Simulation summary

According to HSE06-D3(BJ)//r2SCAN+rVV10 with a ωB97M-V cluster correction, the reaction N-SiH2(NHtBu)* + H → N-SiH2* + tBuNH2 (ligand's removal by a hydrogen atom; following N-H* + SiH2(NHtBu)2 → N-SiH2(NHtBu)* + tBuNH2; the grafted Si is bonded to one NH of the surface) on NH$_{2}$/NH-terminated β-Si$_{3}$N$_{4}$(0001) (6.0 and 6.0 nm⁻², respectively) (in-plane supercell area of 1.50 nm²) (remark: not checked against measurements; the saddle covers only part of the step) has an activation barrier (from the adsorbed state) of 0.52 eV, a transition-state energy (relative to the separated reactants) of 0.57 eV and a reverse barrier (from the adsorbed products) of 0.19 eV.